Calculated properties

diamond-cubic Ge (space group Fd3̄m), Mn_{Ge}, at the measured lattice, charge -2, spin 5/2, about Td symmetry, nucleus: Mn with 4 Ge at 2.45 to 2.46 Å, part of the defect and with the most spin by HSE06 (remark: transition-metal guests' couplings missed their lab check; the orbital term is left out, and may be large) -> ⁵⁵Mn principal hyperfine coupling constant of smallest magnitude -48.7 MHz, principal value of A(⁵⁵Mn) with the second-largest magnitude -48.7 MHz, ⁵⁵Mn principal hyperfine coupling constant (largest in magnitude) -48.7 MHz, core contribution to the isotropic hyperfine coupling A_iso(⁵⁵Mn) -215 MHz